First-principles data

NbVAs$_{2}$Te$_{2}$ in C2/c / r2SCAN meta-GGA / average bond length from Nb to its 9 closest atoms: 2.822 Å / average bond length from V to its 9 closest atoms: 2.818 Å